Within PBE, trigonal WMo$_3$S$_4$Te$_4$ [P3m1, No. 156] is found to have a calculated bandgap of 0.0 eV.